low-density amorphous structure of InGaZnO4 at 5.24 grams per cubic centimetre, Zn atom (bonded to 4 O; 2.86 Å from the defect) at an O vacancy (charge 0; the missing O was bonded to 2 Ga and 1 Zn; nearest metals Ga at 1.7 Å, Ga at 1.8 Å, Zn at 1.9 Å, Zn at 2.9 Å and Zn at 3.6 Å) / LAK on r²SCAN geometries (remark: such values missed their lab check; a learned potential made the glass) / ⁶⁷Zn NQCC (C_Q) 36.1 MHz
otherwise clean Si(001)-2×1, band of the Ge-H stretch of GeH bonded to three Si (2 modes per cell) at the reacting site before the step H* + H* → H2(g) (at neighbouring atoms of two dimers in one row (Ge-H and Ge-H)), 2.4 nm² cell / rev-vdW-DF2 (remark: not checked against measurements) / IR intensity per cell with the field normal to the surface 40 km/mol
AlN, layered hexagonal, buckling suppressed by constraint, In dopant on 33.3% of cation sites, lattice-matched in plane to wurtzite (0001), biaxially strained by 0%, one SQS supercell (Al32In16N48) / HSE06 on r²SCAN+rVV10 geometries (remark: this method missed its lab check) / calculated VBM–CBM gap (counting any defect levels) 3.01 eV
a shorted capacitor of tetragonal (P42/nmc) HfO2 (100) between Ti-ended TiN(111) electrodes, 8 cation planes thick, clamped to the polar phase's lattice, pseudocubic indices, fourfold axis in the plane along the polar phase's long axis, rock-salt TiN strained to fit the film, abrupt single-domain model / r²SCAN+rVV10 (remark: not checked against measurements) / electric field across the film thickness (magnitude) 0.0 MV/cm
substitutional In on the Se site in freestanding 2H-WSe2 monolayer / HSE06 (remark: such sites, shapes and spins missed their lab check) / total spin magnetisation (q = -1) 2 μ_B / nearest-neighbour In–W distance in charge state -1 3.23 Å / Bader charge on In (q = -1) 0.37 e
(100)-oriented freestanding β-Ga2O3 (C2/m) film 6 cation layers thick, 12.2 × 3.0 × 5.8 Å cell setting, 2×1 lateral supercell, uptake of 2 HF per 35 Å² of each surface / one-shot HSE06 on r²SCAN+rVV10 orbitals and geometries (remark: not checked against measurements; sensitive to the arrangement of H; the k-mesh can miss a band edge) / χ (bulk CBM, two-surface average) 4.36 eV
unsaturated bond on a Si atom bonded to three N atoms, close to the interface of Si3N4 on the polar faces of GaN, 5.1 Å into the amorphous Si3N4 from interface 2, the N face, (000-1), of GaN against Si3N4, total charge +1, reaction: Si-H + H on an anion → bare Si + H2 / HSE06 + transition-state theory with a kT/h prefactor (remark: one path at one site in one model; the H2 is bound to the site; not checked against measurements) / log10 kf (kf in s⁻¹, ZPE-corrected) at 125 °C -11.2 / log10 kf (kf in s⁻¹, ZPE-corrected) at 400 °C -1.1
gaseous PbBr2⁺, doublet, cation of: lead dibromide / ωB97X-D3(BJ) / Hirshfeld charge on Pb 0.85 e / Hirshfeld net atomic charge on each bromine 0.07 e / Hirshfeld spin population ρ_spin(Pb) -0.01 / Hirshfeld ρs per Br atom 0.50
dipolar dissociation (DD) channel e⁻ + CF3OO → [O2]⁻ + [CF3]⁺ + e⁻ (gas phase), parent molecule: trifluoromethylperoxyl radical / CCSD(T)//ωB97X-D3(BJ) (remark: not checked against measurements) / 0 K thermochemical limit for the reaction 10.32 eV
substrate-free Hf0.5Zr0.5O2 film with a thickness of 6 cation layers, cut parallel to the (100) plane of the polar Pca21 crystal, c-axis polarization, alternating hafnium and zirconium planes, H2O uptake of 4 per 26 Å² per side / r²SCAN+rVV10 (remark: not checked against measurements) / average net cation charge from Bader analysis in cation layer 1, counted from the face with positive bound charge 2.69 e / average net cation charge from Bader analysis in cation layer 2, counted from the face with positive bound charge 2.67 e / average net cation charge from Bader analysis in cation layer 3, counted from the face with positive bound charge 2.67 e / average net cation charge from Bader analysis in cation layer 4, counted from the face with positive bound charge 2.67 e / average net cation charge from Bader analysis in cation layer 5, counted from the face with positive bound charge 2.67 e / average net cation charge from Bader analysis in cation layer 6, counted from the face with positive bound charge 2.69 e
HCl on Mo(110) with 8.0 preadsorbed Cl atoms per nm², supercell area of 1.12 nm² / r²SCAN+rVV10//rev-vdW-DF2 (remark: the same calculation in rev-vdW-DF2 missed its lab check on clean surfaces) / surface binding energy of the adsorbate, Eb (negative if bound) -0.21 eV
H_i near the SiO2/4H-SiC interface on the polar c-plane faces, 7.0 Å into the 4H-SiC from interface 2, the C face, (000-1), of 4H-SiC against SiO2, bonded to 1 C + 1 Si at charge +1, bonded to 4 Si at charge -1 / HSE06 (remark: one site in one model) / total spin magnetization in charge state -1 0.00 μ_B / nearest-neighbor distance of the H atom, to Si, charge state -1 1.788 Å / IAO atomic charge of H for the defect in charge state -1 -0.31 e
In-Ga-Zn oxide (amorphous, 5:1:6 metal atomic ratio), O atom (bonded to 1 In and 3 Zn; 2.60 Å from the defect) at an O vacancy holding one H (charge +1; as H on metal; the missing O was bonded to 1 In and 3 Zn; nearest metals Zn at 1.8 Å, In at 2.1 Å, Zn at 2.4 Å, Zn at 2.4 Å and In at 3.6 Å) / r2SCAN (remark: such values missed their lab check; a learned potential made the glass) / C_Q (e²qQ/h) of ¹⁷O 3.89 MHz / asymmetry parameter η of the electric field gradient tensor 0.53
IrO2 (space group P42/mnm), copper diffusing by the vacancy mechanism, occupying the Ir lattice site, associated with a missing Ir atom / PBEsol on r²SCAN geometries (remark: not checked against measurements; a structure wasn't relaxed in its final electronic state) / solute–vacancy binding energy (positive = attractive) 0.06 eV
amorphous Si4O5N2, one Xe atom, at one cell's lowest site, centred 2.83 Å from the nearest atom of the undisturbed glass, closest contact Xe to O 3.00 Å / r²SCAN+rVV10 (remark: not checked against measurements; a learned potential made the glass) / solution energy (relative to the free gas, negative if bound) 0.38 eV / ZPE correction to E_sol 0.01 eV
a-Al2O3 on a-InGaZn4O7, O atom (bonded to 1 H at 0.98 Å and 2 Al at 1.82 to 1.91 Å; bonded to the added H; 1.8 Å into the amorphous Al2O3 from the interface) at an O vacancy with added 2 H (charge +4; 1.6 Å into the amorphous Al2O3 from the interface) in a stack / HSE06 ΔSCF (remark: atoms' shifts narrowly missed their lab check; one small model of the interface; includes a wider rearrangement of the stack; atoms move off their sites; the passivant doesn't stay bonded at the defect; includes this model's interface dipole) / O 1s core-level shift with respect to the mean binding energy in the interior of a-InGaZn4O7 without the defect 3.74 eV
dissociative electron ionisation of isolated CF3CF2CH3 to CF3CF2CH2⁺ + H + 2e⁻ (cation rearranged), parent molecule: 1,1,1,2,2-pentafluoropropane / B2GP-PLYP-D3(BJ)//ωB97X-D3(BJ) (remark: this method's mean absolute error is over its lab check's limit) / 0 K thermochemical limit for the reaction 12.53 eV
a 4-atom Rh cluster on α-cristobalite SiO2(101) with 2.4 OSiMe3 and 2.4 OH per nm², lowest form found, unreacted with the surface / PBEsol (remark: the same calculation in r2SCAN+rVV10 missed its lab check; may include a change of the surface itself; an atom lies within the surface; rests on an intact structure that is metastable against reacting with the surface) / ΔE per atom relative to bulk metal 2.91 eV / binding energy per atom relative to free atoms (positive = bound) 3.77 eV / splitting energy into 2-atom + 2-atom adsorbed clusters 2.30 eV
wurtzite AlN doped with 8.33% Ga on the cation sites, fully relaxed, single Al44Ga4N48 SQS / r²SCAN+rVV10 / lattice parameter a 3.109 Å / lattice parameter c 4.993 Å
amorphous HfO2 with 6.7 OH per nm², Zr atom (in C8H25N4Zr; bonded to 4 N, and to 2 O of the surface) of reacted Zr(NMe2)4 (turned into C8H25N4Zr (with H from the slab, on Hf and O)), coverage 0.84 per nm² / PBEsol ΔSCF on r²SCAN+rVV10 geometries (remark: its lab check passed, but had no case like this; one small patch, and a learned potential made the glass; its calibration, in a metal, may not carry over; other products may be lower; less sure for a transition metal in a compound) / Zr 3d5/2 XPS peak position on a binding-energy scale zeroed at the adsorbate-free surface's vacuum level and calibrated with one measured line 185.44 eV
HfC (space group Fm-3m), γ-line for a rigid shift of 1/6[-1-12] on the (111) plane / RPBE on r²SCAN geometries (remark: not checked against measurements; this path leads to another fault) / γus (normal and lateral relaxation) 2685 mJ/m²
rutile TiO2 with 4 Ti replaced by Sn in a supercell of 8 formula units, one quasirandom supercell at zero stress, space group Cm, ideal rutile setting a ≤ b, single-domain response at constant strain and 0 K / PBEsol (remark: the same calculation in r2SCAN+rVV10 missed its lab check; the cell is polar, so this may be a frozen ferroelectric's response; undoped rutile TiO2 comes out much too soft) / mean static dielectric constant ε0 41.6 / a-axis static dielectric constant 39.7 / static permittivity εb 39.7 / εc(0) 45.5
SiH3(a) → SiH2(a) + H(a) on Ti5Si3(0001)-Si/Ti / harmonic transition-state theory on r²SCAN+rVV10//rev-vdW-DF2 (remark: the same calculation in rev-vdW-DF2 missed its lab check on barriers; run without spin, with rev-vdW-DF2's change with spin added; the program warned about an electronic state) / log10 k_fwd (s⁻¹) at 200 °C 6.2 / log10 k_fwd (s⁻¹) at 300 °C 7.4 / log10 k_fwd (s⁻¹) at 400 °C 8.2 / log10(k_rev/s⁻¹) at 300 °C, per site at unit coverages 1.4
Be_Al at the 180° (10-10) domain wall in wurtzite AlN, zigzag IDB* wall, defect charge q = -1, A_wall = 93 Å² per defect, flat-wall switching path / HSE06 on r²SCAN+rVV10 geometries (remark: not checked against measurements) / DW migration barrier, defect-free, same wall area 3.071 eV